{"formula": "luzonite Ga₀.₇₅Al₀.₂₅As", "case": "titanium replacing gallium (TiGa), ordered alloy", "xc": "DD-RSH-CAM", "distance from the Ti atom to its nearest neighbour, As (charge +1) [Å]": 2.46, "displacement of the Ti atom from the lattice site (charge +1) [Å]": 0.02, "distance from the Ti atom to its nearest neighbour, As (charge -1) [Å]": 2.56, "displacement of the Ti atom from the lattice site (charge -1) [Å]": 0.01}